Simulation summary

DLPNO-CCSD(T)/CBS//B3LYP-D4 plus ωB97M-V/SMD solvation run on the aqueous cleavage of the Si-O bond of Si(OH)2F-OSi(OH)3 (a cluster model of SiO2) by water, 2 further explicit waters, in pure water, an alternative to the lowest path found, associative path (remark: this method missed its lab check) finished: ΔG‡(25 °C, largest rise from reactants or any earlier minimum) = 71.3 kJ/mol
r2SCAN-D4/SMD//B3LYP-D4 run on Ga–N bond cleavage in Ga(NH2)2(NH3)-NHGa(NH2)2(NH3) (a cluster model of GaN) by HF2⁻ in aqueous solution, microsolvated by 3 extra waters, 1 mol/L etchant, metal binds the entering ligand first (remark: this method missed its lab check; the metal has fewer neighbors than in many solids, so may react far more easily than its film; the metal may hold too few waters; ωB97M-V's barriers on metals are below measured ones; forms with a further bridge, which can be much lower, were left out) finished: ΔG‡(25 °C, largest rise from reactants or any earlier minimum) = 53.0 kJ/mol, log10 of the reaction rate per bond in 1/s from the Eyring equation at 25 °C with 1 M etchant = 3.5
LC-ωPBE-D3(BJ)/SMD//B3LYP-D4 run on Si-C bond cleavage of the SiF3-C2H5 cluster by F⁻ in aqueous solution (pristine or plasma-exposed low-k film model), 3 additional explicit waters, etchant concentration 1 mol/L, associative mechanism, alternative to the lowest-energy path located (remark: this method missed its lab check) finished: ΔG‡(25 °C, largest rise from reactants or any earlier minimum) = 141.6 kJ/mol
ωB97M-V/SMD//B3LYP-D4 run on the aqueous cleavage of the Si-N bond of SiF2-NH in the ring SiF2NH(SiH2NH)3 (a cluster model of silicon nitride) by HF2⁻, 3 further explicit waters, etchant at 1 mol/L, associative path (remark: this method missed its lab check; ωB97M-V's Si-N barriers are far below those from measured etch rates) finished: ΔG‡(25 °C, largest rise from reactants or any earlier minimum) = 28.4 kJ/mol, log10 of the reaction rate per bond in 1/s from the Eyring equation at 25 °C with 1 M etchant = 7.8, Eyring log(k2/M⁻¹ s⁻¹) per bond at 25 °C and infinite dilution = 7.8
ωB97M-V/SMD//B3LYP-D4 run on scission of the Si-N bond of Si(NH2)3-NH2 (a Si3N4 model cluster) by HF2⁻ in aqueous solution, no added explicit waters, c(etchant) = 1 mol dm⁻³, alternative associative mechanism, the lowest path found being another (remark: this method missed its lab check; with so few waters the barrier may be far off; ωB97M-V's Si-N barriers are far below those from measured etch rates) finished: ΔG‡(25 °C, largest rise from reactants or any earlier minimum) = 68.4 kJ/mol
r2SCAN-D4/SMD//B3LYP-D4 run on cleavage of the Si-N bond in Si(NH2)3-NH2 (a Si3N4 model cluster) by aqueous F⁻, no further explicit solvent waters, etchant at 1 M, associative pathway (remark: this method missed its lab check; with so few waters the barrier may be far off; ωB97M-V's Si-N barriers are far below those from measured etch rates) finished: ΔG‡(25 °C, largest rise from reactants or any earlier minimum) = 97.5 kJ/mol, log10 of the reaction rate per bond in 1/s from the Eyring equation at 25 °C with 1 M etchant = -4.3
r2SCAN-D4/SMD//B3LYP-D4 run on Ge–Si bond cleavage in GeH3-SiH3 (a cluster model of SiGe) by NH2O⁻ in aqueous solution, direct reaction in 1 M etchant without forming an adduct, 3 extra explicit solvent waters (remark: this method missed its lab check; ωB97M-V's barriers for Ge and SiGe are far above those from measured etch rates) finished: ΔG‡(25 °C, largest rise from reactants or any earlier minimum) = 116.9 kJ/mol, log10 of the reaction rate per bond in 1/s from the Eyring equation at 25 °C with 1 M etchant = -7.7
LC-ωPBE-D3(BJ)/SMD//B3LYP-D4 run on F⁻ attack on a SiH2F-GeH3 cluster representing SiGe with Si–Ge bond rupture in aqueous medium, associative pathway, 3 additional explicit waters, etchant concentration 1 mol/L (remark: this method missed its lab check; ωB97M-V's barriers for Ge and SiGe are far above those from measured etch rates) finished: ΔG‡(25 °C, largest rise from reactants or any earlier minimum) = 58.2 kJ/mol, log10 of the reaction rate per bond in 1/s from the Eyring equation at 25 °C with 1 M etchant = 2.6
PBE0-D3(BJ)/SMD//B3LYP-D4 run on Si-O bond of Si(OH)2-O in the Si(OH)2O(SiH2O)4 ring broken by aqueous H2PO4⁻, as a cluster model of SiO2, associative pathway, 3 additional explicit waters, etchant concentration 1 mol/L (remark: this method missed its lab check) finished: ΔG‡(25 °C, largest rise from reactants or any earlier minimum) = 49.8 kJ/mol, log10 of the reaction rate per bond in 1/s from the Eyring equation at 25 °C with 1 M etchant = 4.1
ωB97M-V/C-PCM//B3LYP-D4 run on HF-mediated Cd–Te bond scission in the CdTe model cluster Cd(OH)(H2O)2-TeH in water, microsolvated by 3 extra waters, 1 mol/L etchant, metal binds the entering ligand first (remark: this method missed its lab check; the metal has fewer neighbors than in many solids, so may react far more easily than its film; the metal may hold too few waters; ωB97M-V's barriers on metals are below measured ones) finished: ΔG‡(25 °C, largest rise from reactants or any earlier minimum) = 69.6 kJ/mol, log10 of the reaction rate per bond in 1/s from the Eyring equation at 25 °C with 1 M etchant = 0.6
PBE0-D3(BJ)/SMD//B3LYP-D4 run on H3PO4-induced splitting of the Si–N bond in a water-solvated silicon nitride cluster (Si(NHSiH3)(NH2)2-NH2), associative pathway, 3 additional explicit waters, etchant concentration 1 mol/L (remark: this method missed its lab check; ωB97M-V's Si-N barriers are far below those from measured etch rates) finished: activation free energy at 25 °C (largest rise from the reactants or any earlier minimum, on or off the pathway) = 41.0 kJ/mol
LC-ωPBE-D3(BJ)/SMD//B3LYP-D4 run on the aqueous cleavage of the Zn-O bond of Zn(OH)(H2O)2-OZn(OH)(H2O)2 (a cluster model of an oxide of In, Ga, Zn or Sn, such as IGZO or ITO) by H2PO4⁻, 3 further explicit waters, etchant at 1 mol/L, a path on which the metal first binds the new group (remark: this method missed its lab check; the metal has fewer neighbors than in many solids, so may react far more easily than its film; the metal may hold too few waters; ωB97M-V's barriers on metals are below measured ones; forms with a further bridge, which can be much lower, were left out) finished: ΔG‡(25 °C, largest rise from reactants or any earlier minimum) = 19.3 kJ/mol, log10 of the reaction rate per bond in 1/s from the Eyring equation at 25 °C with 1 M etchant = 9.4
ωB97M-V/SMD//B3LYP-D4 run on wet hydrolysis step breaking the Si–C bond of Si(OH)3–C6H5, a low-k film cluster model with or without prior plasma exposure, direct mechanism in pure water, no adduct, 3 extra explicit H2O (remark: this method missed its lab check) finished: ΔG‡(25 °C, largest rise from reactants or any earlier minimum) = 165.6 kJ/mol, log10 of the Eyring rate constant per bond (s⁻¹) in pure water at 25 °C = -16.2
DLPNO-CCSD(T)/CBS//B3LYP-D4 plus ωB97M-V/SMD solvation run on splitting of Si(CH3)(OH)2–CH3 (a cluster mimicking low-k organosilica) at the Si–C bond by HF under aqueous conditions, 3 additional explicit water molecules, 1 M etchant, dissociative pathway (remark: this method missed its lab check) finished: ΔG‡(25 °C, largest rise from reactants or any earlier minimum) = 178.7 kJ/mol, log10 of the reaction rate per bond in 1/s from the Eyring equation at 25 °C with 1 M etchant = -18.5
ωB97M-V/SMD//B3LYP-D4 run on the aqueous oxidation of the Si-H bond of SiH(CH3)2-H (a cluster model of hydrogen-rich SiC or SiCO) by H2O2, 3 further explicit waters, etchant at 1 mol/L, one-step oxidation (remark: this method missed its lab check) finished: ΔG‡(25 °C, largest rise from reactants or any earlier minimum) = 147.8 kJ/mol, log10 of the reaction rate per bond in 1/s from the Eyring equation at 25 °C with 1 M etchant = -13.1, Eyring log(k2/M⁻¹ s⁻¹) per bond at 25 °C and infinite dilution = -13.1
PBE0-D3(BJ)/SMD//B3LYP-D4 run on the aqueous oxidation of the Si-Si bond of Si(SiH3)(OH)2-SiH3 (a cluster model of silicon) by ClO⁻, 3 further explicit waters, etchant at 1 mol/L, an alternative to the lowest path found, multistep oxidation (remark: this method missed its lab check; only the oxidant's O transfer was searched, and its Cl transfer may be much faster) finished: ΔG‡(25 °C, largest rise from reactants or any earlier minimum) = 39.6 kJ/mol
LC-ωPBE-D3(BJ)/SMD//B3LYP-D4 run on Si-Ge bond oxidation in an aqueous medium with H2O2 as the oxidizing agent (SiGe represented by a SiH2(GeH3)-GeH3 cluster), with 4 more explicit water molecules and 1 mol dm⁻³ etchant, oxidation in more than one step, not the most favourable route found (remark: this method missed its lab check; ωB97M-V's barriers for Ge and SiGe are far above those from measured etch rates) finished: ΔG‡(25 °C, largest rise from reactants or any earlier minimum) = 159.5 kJ/mol
LC-ωPBE-D3(BJ)/SMD//B3LYP-D4 run on splitting of GeH2(OH)-SiH3 (model cluster for SiGe) at its Ge–Si bond by the OH⁻ anion together with the N(CH3)4⁺ cation in aqueous medium, with 3 extra water molecules treated explicitly, 1 mol L⁻¹ preassembled etchant, via an associative pathway (remark: this method missed its lab check; ωB97M-V's barriers for Ge and SiGe are far above those from measured etch rates) finished: ΔG‡(25 °C, largest rise from reactants or any earlier minimum) = 98.7 kJ/mol, base-10 logarithm of the per-bond Eyring rate in s⁻¹ at 25 °C and a pre-associated etchant concentration of 1 mol L⁻¹ = -4.5
ωB97M-V/C-PCM//B3LYP-D4 run on F⁻ attack on an YF2(H2O)-OY(OH)2(H2O) cluster representing Y2O3 with Y–O bond rupture in aqueous medium, microsolvated by 3 extra waters, 1 mol/L etchant, metal binds the entering ligand first (remark: this method missed its lab check; the metal has fewer neighbors than in many solids, so may react far more easily than its film; the metal may hold too few waters; ωB97M-V's barriers on metals are below measured ones; forms with a further bridge, which can be much lower, were left out) finished: ΔG‡(25 °C, largest rise from reactants or any earlier minimum) = 53.5 kJ/mol, log10 of the reaction rate per bond in 1/s from the Eyring equation at 25 °C with 1 M etchant = 3.4
LC-ωPBE-D3(BJ)/SMD//B3LYP-D4 run on aqueous HF2⁻-induced Si–Si bond cleavage in Si(OH)3–SiH2CH3, a cluster model for Si:C, associative pathway, 3 additional explicit waters, etchant concentration 1 mol/L (remark: this method missed its lab check) finished: ΔG‡(25 °C, largest rise from reactants or any earlier minimum) = 109.6 kJ/mol, log10 of the reaction rate per bond in 1/s from the Eyring equation at 25 °C with 1 M etchant = -6.4
ωB97M-V/C-PCM//B3LYP-D4 run on aqueous H2O2 oxidation, with NH3 participating, of the Ge–Si bond in a cluster mimicking SiGe (GeH(OH)2-SiH3), +3 explicit H2O, [preassociated etchant] = 1 M, stepwise oxidation (remark: this method missed its lab check; ωB97M-V's barriers for Ge and SiGe are far above those from measured etch rates) finished: ΔG‡(25 °C, largest rise from reactants or any earlier minimum) = 50.3 kJ/mol, base-10 logarithm of the per-bond Eyring rate in s⁻¹ at 25 °C and a pre-associated etchant concentration of 1 mol L⁻¹ = 4.0
ωB97M-V/SMD//B3LYP-D4 run on the aqueous cleavage of the Si-O bond of Si(OH)2F-OSiH3 (a cluster model of SiO2) by OH⁻, 6 further explicit waters, etchant at 1 mol/L, associative path (remark: this method missed its lab check) finished: ΔG‡(25 °C, largest rise from reactants or any earlier minimum) = 58.7 kJ/mol, log10 of the reaction rate per bond in 1/s from the Eyring equation at 25 °C with 1 M etchant = 2.5, Eyring log(k2/M⁻¹ s⁻¹) per bond at 25 °C and infinite dilution = 8.4
r2SCAN-D4/SMD//B3LYP-D4 run on HF-mediated Ta–O bond scission in the Ta2O5 model cluster TaO(OH)2-OTaO(OH)2 in water, no added explicit waters, c(etchant) = 1 mol dm⁻³, path starting with coordination of the new group to the metal (remark: this method missed its lab check; the metal has fewer neighbors than in many solids, so may react far more easily than its film; the metal may hold too few waters; ωB97M-V's barriers on metals are below measured ones; forms with a further bridge, which can be much lower, were left out) finished: ΔG‡(25 °C, largest rise from reactants or any earlier minimum) = 67.4 kJ/mol, log10 of the reaction rate per bond in 1/s from the Eyring equation at 25 °C with 1 M etchant = 1.0
PBE0-D3(BJ)/SMD//B3LYP-D4 run on H3PO4-mediated Si–O bond scission in the SiO2 model cluster Si(OH)2F-OSiH3 in water, associative pathway, 4 additional explicit waters, etchant concentration 1 mol/L (remark: this method missed its lab check) finished: ΔG‡(25 °C, largest rise from reactants or any earlier minimum) = 59.5 kJ/mol, log10 of the reaction rate per bond in 1/s from the Eyring equation at 25 °C with 1 M etchant = 2.4
LC-ωPBE-D3(BJ)/SMD//B3LYP-D4 run on the aqueous cleavage of the Si-N bond of SiF3-NHSi(OH)3 (a cluster model of silicon nitride) by F⁻, 3 further explicit waters, etchant at 1 mol/L, associative path (remark: this method missed its lab check; ωB97M-V's Si-N barriers are far below those from measured etch rates) finished: ΔG‡(25 °C, largest rise from reactants or any earlier minimum) = 45.8 kJ/mol, log10 of the reaction rate per bond in 1/s from the Eyring equation at 25 °C with 1 M etchant = 4.8
ωB97M-V/SMD//B3LYP-D4 run on Sn-N bond-breaking reaction in wet etching of an oxidized tin nitride surface (modeled as the cluster SnF3-NHSn(OH)3) by aqueous OH⁻, 3 more waters included explicitly, 1 mol dm⁻³ etchant, proceeds by hydrolysis (remark: this method missed its lab check; rough, as its top isn't a saddle; the metal has fewer neighbors than in many solids, so may react far more easily than its film; the metal may hold too few waters; ωB97M-V's barriers on metals are below measured ones; forms with a further bridge, which can be much lower, were left out) finished: ΔG‡(25 °C, largest rise from reactants or any earlier minimum) = 91.6 kJ/mol, log10 of the reaction rate per bond in 1/s from the Eyring equation at 25 °C with 1 M etchant = -3.3
DLPNO-CCSD(T)/CBS//B3LYP-D4 plus ωB97M-V/SMD solvation run on Si–Si oxidation by ClO⁻(aq) in silicon modeled as the SiH2F-SiH3 cluster, with 3 more explicit water molecules and 1 mol dm⁻³ etchant, oxidation in more than one step, not the most favourable route found (remark: this method missed its lab check; only the oxidant's O transfer was searched, and its Cl transfer may be much faster) finished: ΔG‡(25 °C, largest rise from reactants or any earlier minimum) = 50.3 kJ/mol
ωB97M-V/C-PCM//B3LYP-D4 run on aqueous reaction of water with the SiGe model cluster GeH2(SiH3)-SiH3 that breaks the Ge–Si bond, alternative direct route with no adduct rather than the lowest route found, in neat water with 6 additional explicit waters (remark: this method missed its lab check; rough, as a constrained structure stands in for a saddle; ωB97M-V's barriers for Ge and SiGe are far above those from measured etch rates) finished: ΔG‡(25 °C, largest rise from reactants or any earlier minimum) = 206.2 kJ/mol
PBE0-D3(BJ)/SMD//B3LYP-D4 run on the aqueous cleavage of the Si-F bond of Si(OH)3-F by water, 6 further explicit waters, in pure water, an alternative to the lowest path found, associative path (remark: this method missed its lab check) finished: ΔG‡(25 °C, largest rise from reactants or any earlier minimum) = 72.8 kJ/mol
r2SCAN-D4/SMD//B3LYP-D4 run on the aqueous oxidation of the Si-Si bond of SiH(SiH3)2-SiH3 (a cluster model of silicon) by HO2⁻, 2 further explicit waters, etchant at 1 mol/L, multistep oxidation (remark: this method missed its lab check) finished: ΔG‡(25 °C, largest rise from reactants or any earlier minimum) = 34.5 kJ/mol, log10 of the reaction rate per bond in 1/s from the Eyring equation at 25 °C with 1 M etchant = 6.8
r2SCAN-D4/SMD//B3LYP-D4 run on aqueous-phase water attack that cleaves the Si-C bond of a low-k carbon-doped oxide model (the Si(OH)3-CH3 cluster), no further explicit waters, etchant at 1 mol/L, an alternative to the lowest path found, dissociative path (remark: this method missed its lab check) finished: ΔG‡(25 °C, largest rise from reactants or any earlier minimum) = 203.3 kJ/mol
PBE0-D3(BJ)/SMD//B3LYP-D4 run on the aqueous cleavage of the Si-C bond of SiF3-CH3 (a cluster model of a low-k organosilicate) by water, 1 further explicit water, in pure water, an alternative to the lowest path found, associative path (remark: this method missed its lab check; a structure keeps a stray imaginary mode) finished: ΔG‡(25 °C, largest rise from reactants or any earlier minimum) = 158.5 kJ/mol